Calculated properties

We ran MS1 on cadmium tin telluride (CdSn$_{4}$Te$_{5}$) [I4/m, No. 87] and found that its density of electronic states g(E) within roughly 0.2 eV on either side of the Fermi level is 0.122 states/eV per atom. When a (10$\bar{1}$1) slab of tin bismuth phosphide (Sn$_{4}$Bi$_{2}$P) [R$\bar{3}$m, No. 166] (3.7 Å film) is calculated with TM, the density of electronic states g(E) within roughly 0.2 eV on either side of the Fermi level is 0.483 states/eV per atom. We ran DFT-HSE06 on the (10$\bar{1}$1) AlB2-type vanadium diboride surface (3.9 Å film) and found that its density of electronic states g(E) within roughly 0.2 eV on either side of the Fermi level is 0.204 states/eV per atom. We ran v2-sregTM on Ir$_{2}$CaSiGe [I4mm, No. 107] and found that its density of electronic states g(E) within roughly 0.2 eV on either side of the Fermi level is 0.273 states/eV per atom. When a two-dimensional (2D) nanosheet of HfTaS2Se2 [P2/m] (2 layers) is calculated with r²SCAN+rVV10, the density of electronic states g(E) within roughly 0.2 eV on either side of the Fermi level is 0.355 states/eV per atom. When the (110) surface of TaSi2C3 [Cmc21] (4.9 Å film) is calculated with r²SCAN+SOC, the density of electronic states g(E) within roughly 0.2 eV on either side of the Fermi level is 0.318 states/eV per atom. We ran DFT-HSE06 on the (10$\bar{1}$0) AlTa$_{2}$C MAX phase surface (8.0 Å film) and found that its density of electronic states g(E) within roughly 0.2 eV on either side of the Fermi level is 0.400 states/eV per atom. When a (11$\bar{2}$0) slab of scandium gallium aluminum nitride (Sc$_{4}$GaAlN$_{2}$) [P$\bar{6}$m2, No. 187] (4.8 Å film) is calculated with r²SCAN+SOC, the density of electronic states g(E) within roughly 0.2 eV on either side of the Fermi level is 0.638 states/eV per atom.